Simulation summary

Calculations on LaY4Ag (space group P4/mmm, tetragonal) with mBEEF (remark: doubtful: it includes the strain energy of another functional's geometry) yield a formation energy per atom of -0.10 eV/atom.

With r2SCAN meta-GGA, we obtain for ordered CdS0.5Te0.5 (space group I-42d, tetragonal) a formation energy per atom of -0.66 eV/atom.

With DFT (PBEsol), we obtain for InAlBP3 (space group Imm2, orthorhombic) a formation energy per atom of -0.13 eV/atom.

Calculations on ZrNbPd12Sb2 (space group I4/mmm, tetragonal) with r²SCAN+SOC (remark: doubtful: it includes the strain energy of another functional's geometry) yield a formation energy per atom of -0.48 eV/atom.